Compound & Symmetry & Case & Method & Remark & Result \\
\hline
ZnTiNb2O8 & P2 & neutral O vacancy (site 2 of 4), 24-atom cell & AM05 & - & net spin moment of the cell 2.001 μB; largest spin moment on one atom 0.560 μB \\
alpha-SrSiO$_{3}$ & - & substitutional niobium on the silicon site (NbSi) (site 2 of 2), 1-in-6 replacement & PBEsol & - & net spin moment of the cell 1 μB \\
PH$_{4}$Br & P4/nmm, no. 129 & neutral vacant bromine site (VBr), 48-atom host supercell & SCAN+rVV10 & - & net spin moment of the cell 1 μB; largest spin moment on one atom 0.027 μB \\
LiBH4 phase III & - & Zn substituting for B, 1 in 8 & PBEsol+D3 & - & net spin moment of the cell 1 μB; largest spin moment on one atom 0.099 μB \\
RhAgGeS$_{4}$ & Imma, no. 74 & neutral vacant rhodium site (VRh), 28-atom host supercell & r2SCAN & doubtful: the moment doesn't fit the electron count, so bands are partly filled on this k-mesh & net spin moment of the cell 2.266 μB; largest spin moment on one atom 0.233 μB \\
Rh-Pt-Ni compound Rh$_{5}$PtNi$_{2}$ & I4/mmm, no. 139 & neutral vacant nickel site (VNi), 32-atom host supercell & HSE06 & doubtful: the run may have ended in a false, metastable or unconverged electronic or spin state & net spin moment of the cell 19.8 μB; largest spin moment on one atom 1.371 μB \\
TiHf$_{2}$SiC$_{4}$ & P3m1, no. 156 & substitutional niobium on the titanium site (NbTi), 1-in-4 replacement & PBEsol & doubtful & net spin moment of the cell 0.216 μB; largest spin moment on one atom 0.007 μB \\
BaMnF$_{4}$ (barium manganese fluoride) & Cmc2$_{1}$, no. 36 & substitutional iron on the manganese site (FeMn), 1-in-4 replacement & r2SCAN+rVV10 & not the ground state & net spin moment of the cell 19 μB; largest spin moment on one atom 4.390 μB \\